Computed values

missing N atom near the interface of an Al2SiO5 film on GaN(0001), 3.5 Å inside GaN from its N-polar (000-1) interface with Al2SiO5 (interface 2), bonded to 4 Ga / HISS (remark: one site in one model; a metastable level in HSE06; the same calculation in HSE06 missed its lab check) / (+1/0) charge transition level above the VBM of GaN 4.06 eV / (0/-1) charge transition level above the VBM of GaN 3.59 eV